First-principles data

r2SCANh run on α-tetrathiafulvalene (C₆H₄S₄) (space group P2₁/c), +1.5% biaxial strain in the (001) plane, other dimensions held finished: calculated bandgap = 2.16 eV
r2SCAN+D3(BJ) run on C8H14O4 (space group P1), at 0.5 GPa (remark: doubtful) finished: conduction-band effective mass = 5.64 m_0
HSE06 run on thortveitite-type indium disilicate, -4.5% biaxial strain in the (010) plane finished: calculated bandgap = 4.79 eV
HISS run on hexagonal Ta₃Pd₂PtIn₃ (space group P6̄2m) finished: calculated bandgap = 0.00 eV
MACE-MPA-0 (machine-learned potential) run on rhombohedral Ga₄Al₃NP₆ (space group R3m) finished: lowest zone-center optical phonon frequency (negative if imaginary) = 43.80 cm^-1
r2SCAN+rVV10 run on tetragonal TiMnIrRu (space group P4₂/mmc) finished: net magnetic moment μ = 1.01 μ_B/atom
PBEsol run on orthorhombic PdSiS (space group Pca2₁) finished: Debye temperature from elastic constants = 452.4 K
LDA run on monoclinic V₂Ti₂O₇ (space group C2/m) finished: calculated bandgap = 0.00 eV
r2SCAN0 run on trigonal CsGeO₆Cl (space group P312), +1.6% uniaxial strain along [11-20] finished: calculated E_g^dir = 5.359 eV
r2SCAN run on rhombohedral CsNaInBi (space group R3m) finished: atomic volume = 42.1 Å³ per atom
EAM (force field) run on rhombohedral Ti₂Co₃Ag₂ (space group R3m) finished: incompressibility = 138 GPa
HISS run on orthorhombic Zr₃SiN (space group Cmcm) finished: calculated bandgap = 0.00 eV